[LDA] calcium tin nitride Ca4Sn2N (I4_1/amd, No. 141), (001) surface, 21.5 Å film (remark: doubtful: it includes the strain energy of another functional's geometry): surface energy γ = 0.71 J m⁻²
[r2SCAN] (110)-oriented HgZnSSe surface (P222_1, No. 17), 12.2 Å film: electron affinity (EA) = 4.45 eV
[HSE06] SrTa4O11 (P6322), Zr substituting for Ta (site 2 of 2), 1 in 8: a-axis length = 6.338 Å, lattice constant c = 12.33 Å, average distance from the dopant site to its 6 nearest neighbors = 2.089 Å, relative change in volume per atom = 2.264 %
[MACE-MPA-0 (machine-learned potential)] Ta8Nb (I4/mmm): ΔEf = 0.00 eV/atom